At the BEEF-vdW level, CsPH (P1, no. 1) shows a computed VBM–CBM gap of 1.7 eV.
At the r2SCAN+rVV10 level, Si2H7NS (Cc) shows a calculated density of 1.388 g/cm^3, a mean distance to the closest neighbouring atom of 1.376 Å, a cell parameter a of 6.171 Å, a b of 10.51 Å, a c-axis length of 8.382 Å and a lattice angle β of the conventional cell of 105.7 degrees.